First-principles data

Measurements on undoped MgTiO3 (geikielite, R-3) find a band gap of 3.7 eV. According to DFT-HSE06, As replacing O in geikielite (MgTiO₃) (on 1 of 24 sublattice sites) has a calculated width of the largest electronic gap close to EF of 1.859 eV, a calculated HOMO-LUMO gap of 1.859 eV, a total spin moment ms of the cell of 1 Bohr magnetons and a maximum spin magnetic moment on a single atom of 0.409 Bohr magnetons. According to DFT-PBEsol, Ga replacing Al in rhombohedral W₃Mo₃Al₂ in R32 (on 1 of 8 sublattice sites) has a near-Fermi-level density of states (DOS, window half-width ≈ 0.4 eV) of 0.400 states/eV per atom. At the DFT (LDA) level, the (100) surface of monoclinic Sn₅Se₅S in C2/m (film thickness 12.2 Å) (remark: doubtful: it includes the strain energy of another functional's geometry) shows a surface formation energy of 0.73 J/m2. At the DFT-HSE06 level, the (010) surface of SrVO3 in P21/m (7.9 Å film) shows a maximum spin magnetic moment on a single atom of 0.798 Bohr magnetons. At the HSEsol level, the (101) surface of tetragonal VMo₄GeSi₂ in I4/mcm (film thickness 4.3 Å) (remark: doubtful: it includes the strain energy of another functional's geometry) shows a surface formation energy of 2.34 J/m2. At the DFT-r2SCAN level, monoclinic WGaSe₄ in C2/m shows an enthalpy of formation of -0.37 eV atom⁻¹. According to HSEsol, the (100) surface of ZrNbSb in Pnma (11.0 Å film) (remark: doubtful: it includes the strain energy of another functional's geometry) has a surface formation energy of 2.43 J/m2. According to DFT (LDA), the (110) surface of tetragonal Ca₃MgIn₄ in P4/mmm (film thickness 13.1 Å) (remark: doubtful: the cell's symmetry or starting geometry may have kept it from a lower structure) has a workfunction of 3.52 eV. At the rMS-RPBEl level, In4Ga2SbP5 in C2/m shows a near-Fermi-level density of states (DOS, window half-width ≈ 0.4 eV) of 0.426 states/eV per atom. According to DFT-r2SCAN, a neutral O-site vacancy in tetragonal CdFe₂O₄ in I4₁/amd (supercell size: 28 atoms) has a total spin moment ms of the cell of 0.000 Bohr magnetons and a maximum spin magnetic moment on a single atom of 4.031 Bohr magnetons. According to SG4, the (110) surface of cubic ZrPtIn in F4̄3m (film thickness 4.5 Å) has a workfunction of 4.18 eV. According to DFT-PBEsol, the (101) surface of tetragonal ZrPd₂Zn₂ in P4/mbm (film thickness 10.6 Å) (remark: doubtful: the cell, or its vacuum, may be too small for this result) has a surface formation energy of 1.72 J/m2. At the rSCAN level, a 2D form of monoclinic Sb₄STe₅ in C2/m (2L) shows an IP of 4.88 eV. According to DFT-r2SCAN, neutral Ti on the Zr site (site 1 of 2) in a sheet of Zr₂TiPdTe₈ (36-atom cell, chemical potentials of the pure elements) has a defect formation enthalpy ΔHf of 0.78 eV. According to DFT-PBEsol, O replacing N (next to 2 Fe) in orthorhombic Ac₂FeN₃ in Immm (on 1 of 18 sublattice sites) has a calculated HOMO-LUMO gap of 0.000 eV. According to DFT-PBEsol, Ga replacing In in tetragonal Cu₂InMnSe₄ in I4̄2m (on 1 of 4 sublattice sites) has an energy of substitution of -0.15 eV. At the PET-MAD-S 1.6 (machine-learned potential) level, monoclinic BiAs₃Se₆ in P2₁/m (remark: without LO-TO splitting) shows a highest-frequency Γ mode without LO–TO splitting of 255 cm-1. At the AM05 level, tetragonal Ga₂GeS in I4̄2d shows a volume per atom of 22.0 Å3/atom. At the DFT-r2SCAN level, P replacing Si (next to 1 Al and 6 Mn) in triclinic Mn₃Al₂Si₃ in P1̄ (on 1 of 12 sublattice sites) (remark: doubtful) shows a total spin moment ms of the cell of 10.95 Bohr magnetons. At the DFT-PBEsol level, monoclinic Fe₂Co₂Ni₃Au₅ in Cm shows an average bond length from Ni to its 12 closest atoms of 2.678 Å and an average bond length from Au to its 12 closest atoms of 2.685 Å. At the DFT-PBEsol level, monoclinic Hf₄Ti₄Ni₃Pd in Pm shows a near-Fermi-level density of states (DOS, window half-width ≈ 0.4 eV) of 1.012 states/eV per atom and a formation energy referenced to the Pnma phases of HfTiNi and HfTiPd of 3.131 meV atom⁻¹. According to BEEF-vdW, the (100) surface of monoclinic Y₂Ni₂Cu₃ in C2/m (film thickness 8.8 Å) (remark: doubtful: it includes the strain energy of another functional's geometry) has a surface formation energy of 1.11 J/m2. At the mTASK level, Cr replacing Pt in monoclinic PtBr₂I₂ in C2/m (on 1 of 5 sublattice sites) (remark: doubtful: the moment doesn't fit the electron count, so bands are partly filled on this k-mesh) shows a calculated width of the largest electronic gap close to EF of 0.829 eV and a calculated HOMO-LUMO gap of 0.000 eV. At the PBEsol+DMFT level, tetragonal TaCo₅Cu₂ in I4/mmm shows a largest long-lived d-shell local moment in the paramagnetic state of 0.822 Bohr magnetons, a largest instantaneous d-electron local moment of 1.593 Bohr magnetons and an effective mass enhancement of 2.291.